We ran r2SCAN on monoclinic Mg2SnGeN4 (#7) (temperature: 300) and found that its lattice thermal conductivity along the most conductive direction at 300 K (BTE, r2SCAN) is 46.73 W/mK, its lattice contribution to the thermal conductivity at 300 K (directional average, single isotope per element, r2SCAN + BTE) is 48.09 W/mK, its fractional four-phonon contribution to the inverse lifetime of heat-carrying phonons at 300 K from Boltzmann transport theory at the r2SCAN level is 2.0 %, its Λ50 at 300 K (phonon BTE, r2SCAN) is 387.6 nm, its r2SCAN phonon thermal conductivity in the a direction at 300 K from Boltzmann transport theory is 43.14 W/mK and its b-axis lattice thermal conductivity at 300 K from the Boltzmann transport equation with r2SCAN is 44.36 W/mK.
When stillwellite-type LBGO (#144) is calculated with r2SCAN, the lattice thermal conductivity along the most conductive direction at 300 K (BTE, r2SCAN) is 4.84 W/mK.
We ran r2SCAN on monoclinic strontium gallate (#11) and found that its lattice thermal conductivity along the most conductive direction at 300 K (BTE, r2SCAN) is 10.86 W/mK.
When Bi3ScS6 (P21/m) (temperature: 300) is calculated with r²SCAN+rVV10, the lattice thermal conductivity along the most conductive direction at 300 K (BTE, r2SCAN) is 1.94 W/mK, the lattice contribution to the thermal conductivity at 300 K (directional average, single isotope per element, r2SCAN + BTE) is 1.23 W/mK, the fractional four-phonon contribution to the inverse lifetime of heat-carrying phonons at 300 K from Boltzmann transport theory at the r2SCAN level is 10.6 %, the Λ50 at 300 K (phonon BTE, r2SCAN) is 8.2 nm, the r2SCAN phonon thermal conductivity in the a direction at 300 K from Boltzmann transport theory is 0.63 W/mK and the b-axis lattice thermal conductivity at 300 K from the Boltzmann transport equation with r2SCAN is 1.94 W/mK.
We ran r2SCAN on rhombohedral cadmium carbodiimide (#166) and found that its lattice thermal conductivity along the most conductive direction at 300 K (BTE, r2SCAN) is 9.33 W/mK.
We ran r²SCAN+rVV10 on tetragonal BaBe2P2 (#139) and found that its lattice thermal conductivity along the most conductive direction at 300 K (BTE, r2SCAN) is 10.19 W/mK.
When langasite-type strontium tantalum gallium silicate is calculated with r2SCAN, the lattice thermal conductivity along the most conductive direction at 300 K (BTE, r2SCAN) is 2.39 W/mK.
We ran r2SCAN on Ruddlesden–Popper Ba3Sn2O7 and found that its lattice thermal conductivity along the most conductive direction at 300 K (BTE, r2SCAN) is 6.25 W/mK.
We ran r2SCAN on α-diboron trioxide and found that its lattice thermal conductivity along the most conductive direction at 300 K (BTE, r2SCAN) is 10.91 W/mK.
When orthorhombic Sr3As4 (#43) is calculated with r²SCAN+rVV10, the lattice thermal conductivity along the most conductive direction at 300 K (BTE, r2SCAN) is 1.96 W/mK.
We ran r2SCAN on monoclinic InAl2P3 (#9) (temperature: 300) and found that its lattice thermal conductivity along the most conductive direction at 300 K (BTE, r2SCAN) is 25.97 W/mK, its lattice contribution to the thermal conductivity at 300 K (directional average, single isotope per element, r2SCAN + BTE) is 24.48 W/mK, its fractional four-phonon contribution to the inverse lifetime of heat-carrying phonons at 300 K from Boltzmann transport theory at the r2SCAN level is 5.5 %, its Λ50 at 300 K (phonon BTE, r2SCAN) is 532.7 nm, its r2SCAN phonon thermal conductivity in the a direction at 300 K from Boltzmann transport theory is 25.59 W/mK and its b-axis lattice thermal conductivity at 300 K from the Boltzmann transport equation with r2SCAN is 21.86 W/mK.
We ran r²SCAN+rVV10 on rhombohedral Zn5Se4S (#160) and found that its lattice thermal conductivity along the most conductive direction at 300 K (BTE, r2SCAN) is 15.99 W/mK and its relative increase in κph at T = 300 K with all elements monoisotopic (r²SCAN including dispersion forces) is 4.1 %.
When tetragonal Al4Sb3As (#121) is calculated with r²SCAN+rVV10, the lattice thermal conductivity along the most conductive direction at 300 K (BTE, r2SCAN) is 41.14 W/mK.
We ran r2SCAN on Sc3AlN2 (Cmcm) (temperature: 300) (remark: without scattering by electrons or spins; metallic, and in good metals electrons carry most of the heat; the lattice part leaves out scattering by electrons, so may be too high) and found that its lattice thermal conductivity along the most conductive direction at 300 K (BTE, r2SCAN) is 17.60 W/mK, its lattice contribution to the thermal conductivity at 300 K (directional average, single isotope per element, r2SCAN + BTE) is 13.78 W/mK, its r2SCAN phonon thermal conductivity in the a direction at 300 K from Boltzmann transport theory is 17.60 W/mK, its b-axis lattice thermal conductivity at 300 K from the Boltzmann transport equation with r2SCAN is 7.91 W/mK and its κph ∥ c (300 K, BTE, r2SCAN) is 15.82 W/mK.
When tetragonal HgBeTe2 (#122) is calculated with r²SCAN+rVV10, the lattice thermal conductivity along the most conductive direction at 300 K (BTE, r2SCAN) is 1.75 W/mK.
We ran r2SCAN on Al2CS (I-42d) and found that its lattice thermal conductivity along the most conductive direction at 300 K (BTE, r2SCAN) is 69.40 W/mK.
When monoclinic yttrium digermanate (#11) is calculated with r2SCAN, the lattice thermal conductivity along the most conductive direction at 300 K (BTE, r2SCAN) is 7.82 W/mK.
We ran r2SCAN on orthorhombic antiperovskite Sr3SiO and found that its lattice thermal conductivity along the most conductive direction at 300 K (BTE, r2SCAN) is 2.74 W/mK.
We ran r²SCAN+rVV10 on InSiTe3 (P-31m) and found that its lattice thermal conductivity along the most conductive direction at 300 K (BTE, r2SCAN) is 2.47 W/mK.
When monoclinic Ag2In2Te3Se (#5) is calculated with r²SCAN+rVV10, the lattice thermal conductivity along the most conductive direction at 300 K (BTE, r2SCAN) is 1.16 W/mK.
We ran r²SCAN+rVV10 on monoclinic SnSiTe3 (#14) (temperature: 300) and found that its lattice thermal conductivity along the most conductive direction at 300 K (BTE, r2SCAN) is 0.63 W/mK, its lattice contribution to the thermal conductivity at 300 K (directional average, single isotope per element, r2SCAN + BTE) is 0.42 W/mK, its fractional four-phonon contribution to the inverse lifetime of heat-carrying phonons at 300 K from Boltzmann transport theory at the r2SCAN level is 19.0 %, its Λ50 at 300 K (phonon BTE, r2SCAN) is 3.5 nm, its r2SCAN phonon thermal conductivity in the a direction at 300 K from Boltzmann transport theory is 0.27 W/mK and its b-axis lattice thermal conductivity at 300 K from the Boltzmann transport equation with r2SCAN is 0.32 W/mK.
We ran r2SCAN on tetragonal CdZnGe2P4 (#82) and found that its lattice thermal conductivity along the most conductive direction at 300 K (BTE, r2SCAN) is 19.45 W/mK.
We ran r2SCAN on AuInSe2 (R-3m) (temperature: 300) and found that its lattice thermal conductivity along the most conductive direction at 300 K (BTE, r2SCAN) is 6.11 W/mK, its lattice contribution to the thermal conductivity at 300 K (directional average, single isotope per element, r2SCAN + BTE) is 4.00 W/mK, its fractional four-phonon contribution to the inverse lifetime of heat-carrying phonons at 300 K from Boltzmann transport theory at the r2SCAN level is 13.4 %, its Λ50 at 300 K (phonon BTE, r2SCAN) is 33.8 nm, its r2SCAN phonon thermal conductivity in the a direction at 300 K from Boltzmann transport theory is 2.92 W/mK and its b-axis lattice thermal conductivity at 300 K from the Boltzmann transport equation with r2SCAN is 2.92 W/mK.
We ran r2SCAN on monoclinic HfSnO4 (#13) (temperature: 300) and found that its lattice thermal conductivity along the most conductive direction at 300 K (BTE, r2SCAN) is 18.52 W/mK, its lattice contribution to the thermal conductivity at 300 K (directional average, single isotope per element, r2SCAN + BTE) is 16.00 W/mK, its fractional four-phonon contribution to the inverse lifetime of heat-carrying phonons at 300 K from Boltzmann transport theory at the r2SCAN level is 2.6 %, its Λ50 at 300 K (phonon BTE, r2SCAN) is 74.1 nm, its r2SCAN phonon thermal conductivity in the a direction at 300 K from Boltzmann transport theory is 16.80 W/mK and its b-axis lattice thermal conductivity at 300 K from the Boltzmann transport equation with r2SCAN is 12.35 W/mK.
When Er2Ti2O5S2 (I4/mmm) is calculated with r2SCAN, the lattice thermal conductivity along the most conductive direction at 300 K (BTE, r2SCAN) is 7.64 W/mK.
When orthorhombic magnesium orthovanadate (#64) is calculated with r2SCAN, the lattice thermal conductivity along the most conductive direction at 300 K (BTE, r2SCAN) is 10.59 W/mK.
We ran r2SCAN on orthorhombic Rb2SiAs2 (#72) and found that its lattice thermal conductivity along the most conductive direction at 300 K (BTE, r2SCAN) is 2.44 W/mK.
We ran r²SCAN+rVV10 on orthorhombic Hg2ZnTe2S (#36) and found that its lattice thermal conductivity along the most conductive direction at 300 K (BTE, r2SCAN) is 0.61 W/mK.
We ran r²SCAN+rVV10 on triclinic AgZn3GaS5 (#1) and found that its lattice thermal conductivity along the most conductive direction at 300 K (BTE, r2SCAN) is 5.52 W/mK.
We ran r2SCAN on monoclinic Mg5CdO6 (#12) and found that its lattice thermal conductivity along the most conductive direction at 300 K (BTE, r2SCAN) is 10.03 W/mK.
When CaCdSeS (P3m1) is calculated with r²SCAN+rVV10, the lattice thermal conductivity along the most conductive direction at 300 K (BTE, r2SCAN) is 3.96 W/mK.
When monoclinic Hg2BeTe3 (#9) (temperature: 300) is calculated with r²SCAN+rVV10, the lattice thermal conductivity along the most conductive direction at 300 K (BTE, r2SCAN) is 0.73 W/mK, the lattice contribution to the thermal conductivity at 300 K (directional average, single isotope per element, r2SCAN + BTE) is 0.66 W/mK, the fractional four-phonon contribution to the inverse lifetime of heat-carrying phonons at 300 K from Boltzmann transport theory at the r2SCAN level is 30.4 %, the Λ50 at 300 K (phonon BTE, r2SCAN) is 47.4 nm, the r2SCAN phonon thermal conductivity in the a direction at 300 K from Boltzmann transport theory is 0.66 W/mK and the b-axis lattice thermal conductivity at 300 K from the Boltzmann transport equation with r2SCAN is 0.59 W/mK.